DFT results

rev-vdW-DF2 gives the band of the Hf-N stretch of N bonded to two C and Hf (mixed with the N-C stretch of CH2 bonded to C and N; the 2nd highest in wavenumber of 3 such; one mode per cell) at the reacting site after the step O-H* + Hf(NEtMe)4 → O-Hf(NEtMe)3* + HNEtMe on amorphous SiO2 with 4.1 OH per nm² (1.5 nm² cell) (remark: one small patch, and a learned potential made the glass; the product may have lower forms) an average length of the stretching bonds of 2.025 Å. r²SCAN on HSE06 geometries gives C on B's site next to Si on B's site in h-BN in P63/mmc (at the measured lattice, charge +1, spin 1/2, about C1 symmetry, nucleus: N with 2 B at 1.43 to 1.44 Å and 1 Si at 1.68 Å, 1.68 Å from the atom with the most spin) a ¹⁴N nuclear quadrupole coupling constant of -1.31 MHz and a net spin within the atom's Voronoi cell of 0.068 electrons. RPBE on r²SCAN+rVV10 geometries predicts that a shorted capacitor of polar (Pca21) ZrO2 (001) between WSi2(110) electrodes (8 cation planes thick, tetragonal WSi2 strained to fit the film, abrupt single-domain model, polarization counted from cubic fluorite) (remark: not checked against measurements; the electrode is strained by up to 7.2%) has an out-of-plane E-field in the film (negative if depolarizing) of 5.8 MV/cm. rev-vdW-DF2 predicts that the band of the Mo-Ge stretch of Ge bonded to three Ge and Mo (mixed with the motion of the slab's own bonds; one mode per cell) at the reacting site after the step MoO2Cl* → MoO2* + Cl* (earlier: MoO2Cl2 dissociates at its bond to Cl) on clean p(2×2)-reconstructed Ge(100) surface with asymmetric dimers (lateral cell size 1.3 nm²) (remark: the product may have lower forms) has a wave number (harmonic) of 306 cm-1. r²SCAN on r²SCAN+rVV10 geometries predicts that a Cl atom (bonded to Ga of the surface; accepting 3 H bonds from O) of reacted SiMe3Cl (split into C3H9Si (on O) and Cl (on Ga)) on (010) β-Ga2O3 hydroxylated to 5.8 bridging and 5.8 terminal OH/nm² (surface concentration Γ = 0.73 nm⁻²) (remark: other products may be lower) has an atoms-in-molecules (AIM) charge on Cl in the ground state of -0.71 e, a QTAIM charge of Cl in the presence of the core hole, including the hole's charge of 0.02 e and a change in adsorbate Bader electron population from the ground state to the core-hole state (overestimates electron transfer) of 0.23. DFT (r2SCAN) predicts that W-for-Al substitution at the Σ9 (221)[1-10] STGB of CsCl-type RuAl (solute at the Al site with the most free volume, 1 atom per 0.80 nm²) (remark: not checked against measurements) has a segregation energy relative to a substitutional site in bulk RuAl (negative = favorable segregation) of 0.61 eV. ωB97M-V/SMD//B3LYP-D4 predicts that the first transition state in the aqueous cleavage of the Si-O bond of Si(C(CH3)3)(OH)2-OSiH3 (a cluster model of a low-k film or a silane's monolayer) by HF with H3O⁺ (3 further explicit waters, etchant at 1 mol/L, its parts already together, associative path; at this point: Si-F forms and 3 H transfers) has a Si-O Wiberg bond order (bond to the leaving group) of 0.76, an IAO net charge q(Si) of the central atom of 1.78 e, a leaving-oxygen IAO charge of -0.99 e and a WBI of the forming Si–F bond of 0.18. r²SCAN+rVV10//rev-vdW-DF2 gives the reaction Ru(EtCp)(dmpd)* → Ru(cyclo[C(CHCH3)CHCHCHCH])(dmpd)* + H* on Ru(0001) precovered with 7.5 CO per nm² (1.59 nm² cell, dmpd: 2,4-dimethylpentadienyl) (remark: the same calculation in rev-vdW-DF2 missed its lab check on clean surfaces' barriers) a forward barrier Ea,fwd, referenced to the adsorbed reactant of 0.43 eV and a ΔETS relative to the clean surface (gas-phase reference for both) of -0.23 eV. PBEsol on HSE06 geometries predicts that Mg on Zr's site next to Y on Zr's site in monoclinic ZrO2 in P21/c (charge 0, spin 1/2, about C1 symmetry, nucleus: Zr with 7 O at 2.11 to 2.28 Å, 3.12 Å from the atom with the most spin) (remark: the isotropic part lacks core polarization) has a ⁹¹Zr anisotropic hyperfine coupling constant b (A∥ = a + 2b) of -0.43 MHz. HISS predicts that interstitial Si near the interface of Si4O5N2 on Si(001) (located 0.3 Å inside the amorphous Si4O5N2 layer from interface 1, coordinated by 1 N + 3 Si at charge +2 and by 1 O + 2 Si at charge -2) (remark: one site in one model; includes a wider rearrangement of the stack; the defect moves or rebonds away from this site; a charge may be bound only by the small cell; the same calculation in HSE06 missed its lab check) has a U_eff = E(q+1) + E(q−1) − 2E(q) at q = -1 of -1.13 eV. r²SCAN with half a core hole predicts that an O atom (neighbours In at 2.11 Å (which has 6 O), In at 2.20 Å (5 O), In at 2.24 Å (5 O), In at 2.29 Å (6 O)) in amorphous In-Ga oxide (In:Ga = 1:2) (defect-free, quenched sample 2, 1 eV broadening, energy scale calibrated to ZnO's measured peak) (remark: such values missed their lab check; a learned potential made the glass) has an O K-edge onset energy (σ = 0.25 Mb) of 531.30 eV, a centre of gravity of the oxygen K-edge X-ray absorption spectrum over 528–548 eV of 538.46 eV, a photon energy of the 1st of 4 absorption maxima at the oxygen K edge of 533.2 eV, an O K-edge photoabsorption peak location (no. 2 of 4) of 535.8 eV, an O K-edge absorption peak energy (3rd of 4 peaks) of 539.7 eV and a position of the 4th of 4 absorption peaks at the O K edge of 545.4 eV. r²SCAN ΔSCF on r²SCAN+rVV10 geometries gives a C atom (in C12H33HfN4; bonded to 3 H and N; C-N 1.47 Å) of reacted Hf(NEtMe)4 (turned into C12H33HfN4 (with H from the slab, on Hf and O)) on hydroxylated (-111) facet of m-HfO2 bearing 2.3 terminal and 2.3 bridging OH groups plus 2.3 adsorbed H2O per nm² (surface concentration Γ = 0.76 nm⁻²) (remark: its lab check passed, but had no case like this; other products may be lower) a C 1s binding energy (referenced to the vacuum level of the adsorbate-free surface, calibrated to one measured line) of 290.77 eV. hybrid DFT (HSE06) gives an N vacancy near the interface of Si3N4 on the polar faces of Al0.25Ga0.75N (3.9 Å into the Al0.25Ga0.75N from interface 1, the metal face, (0001), of Al0.25Ga0.75N against Si3N4, at a site bonded to 4 Ga) (remark: one site in one model; this method missed its lab check) a vertical CTL from q = 0 to q = -1 with respect to the Al0.25Ga0.75N VBM of 4.05 eV, a Franck-Condon relaxation energy in charge state -1 after the vertical transition from 0 of 0.77 eV, a vertical CTL from q = -1 to q = 0 with respect to the Al0.25Ga0.75N VBM of 2.48 eV, a Franck-Condon relaxation energy in charge state 0 after the vertical transition from -1 of 0.80 eV and a 1D configuration coordinate offset ΔQ, charge states 0/-1 of 3.5 amu^½ Å. PBE0-D3(BJ)/SMD//B3LYP-D4 gives the cleavage of the Ti–O bond by aqueous OH⁻ in the Ti(OH)F2-OTi(OH)3 cluster model of TiO2 (explicit solvation by 3 extra waters, 1 molar etchant, hydrolytic mechanism) (remark: this method missed its lab check; the metal has fewer neighbors than in many solids, so may react far more easily than its film; the metal may hold too few waters; ωB97M-V's barriers on metals are below measured ones; forms with a further bridge, which can be much lower, were left out) a largest free energy barrier at 25 °C measured from the reactants or any preceding minimum of 45.2 kJ mol⁻¹ and a per-bond log10 TST rate (rate in s⁻¹) for 1 M etchant at T = 25 °C of 4.9. RPBE//r²SCAN+rVV10 predicts that the reaction (O)2AlMe* + H2O → (O)2Al(OH)* + CH4 (co-reactant's ligand exchange; following O-H* + AlMe3 → O-AlMe2* + CH4 and then O-H* + O-AlMe2* → (O)2AlMe* + CH4; the grafted Al is bonded to two O and one OH of the surface) on α-phase Al2O3(0001) surface after hydroxylation, with an areal density of bridging OH of 15.3 nm⁻² (1.37 nm² slab cell) (remark: not checked against measurements) has a ΔE_ads before reaction (negative if bound) of -0.28 eV, a reaction energy ΔE, separated reactants → separated products of -1.45 eV, a pre-desorption reaction energy, from separated reactants to adsorbed products of -1.35 eV and a desorption energy E_des (gaseous product) of -0.11 eV. DFT (r2SCAN) predicts that one H sitting in an O vacancy of amorphous In-Sb oxide having In:Sb = 5:1 (H bound to a pair of In atoms at distances of 1.74 and 1.88 Å, q = -1, no O closer to H than the one at 2.67 Å) (remark: a learned potential made the glass; this method's wavenumbers just missed their lab check) has a frequency of the highest harmonic H mode of 1989 cm-1 and a Bader net charge on hydrogen of -0.42 e.